DFT results

Formula, Space group, Theory, Bulk elastic modulus [GPa]
TaIrAl, "I4mm, no. 107", PET-OMat-S (machine-learned potential), 201